Computed values

compound; system; method; remark; Arrhenius activation energy of the surface reaction starting from the adsorbed state at 250 °C [eV]; log10(k/s⁻¹) from the adsorbed state at 250 °C; lg(k_rev/s⁻¹), T = 250 °C; log10 of the forward turnover frequency in s⁻¹ at 250 °C, neglecting the reverse reaction
dried non-crystalline SiO₂ featuring exposed, strained Si sites and free OH groups at an areal density of 1.4 nm⁻²; reaction PCl3 → PCl2* + Cl* (opening one of the surface's Si-O bonds), 1.45 nm² cell, gas at 10 Pa; transition-state theory on HSE06-D3(BJ)//r2SCAN+rVV10; "r2SCAN+rVV10 missed its lab check on sticking probabilities; one patch of a glass that a learned potential made; the slab has a lower form"; 0.45; 7.0; -2.2; 1.2